DFT results

Calculations on the (100) surface of AuPtSn2Sr [P4/nmm] (7.0 Å slab) with hybrid DFT (HSE06) (remark: doubtful) yield a density of states within about 0.2 eV of the Fermi energy of 0.404 states/eV per atom.

Calculations on the (110) surface of L21 GaNi2V (4.0 Å slab) with hybrid DFT (HSE06) yield a density of states within about 0.2 eV of the Fermi energy of 0.404 states/eV per atom.

With DFT (r2SCAN), we obtain for the (100) surface of Bi3Sb2Te2 [C2/m] (7.2 Å slab) a density of states within about 0.2 eV of the Fermi energy of 0.564 states/eV per atom.

With DFT (r2SCAN), we obtain for the (100) surface of Ni2PtRu [I-4m2] (3.6 Å slab) a density of states within about 0.2 eV of the Fermi energy of 0.957 states/eV per atom, a spin polarization around the Fermi energy of -45.90 % and a maximum site-projected spin moment of 1.915 μB.

With HSE06+D3(BJ), we obtain for Br6MgSc2 [C2/m] a density of states within about 0.2 eV of the Fermi energy of 0.474 states/eV per atom.

Calculations on the (101) surface of AlMn3V2 [P4/mmm] (8.2 Å slab) with DFT (r2SCAN) (remark: doubtful) yield a density of states within about 0.2 eV of the Fermi energy of 0.589 states/eV per atom, a spin polarization around the Fermi energy of 3.35 % and a maximum site-projected spin moment of 3.971 μB.

Calculations on the (110) surface of Y5Bi4Se [I4/m] (20.6 Å film) with hybrid DFT (HSE06) yield a density of states within about 0.2 eV of the Fermi energy of 0.247 states/eV per atom.

With hybrid DFT (HSE06), we obtain for the (100) surface of B2CLaPt2 [I4/mmm] (9.6 Å slab) a density of states within about 0.2 eV of the Fermi energy of 0.298 states/eV per atom.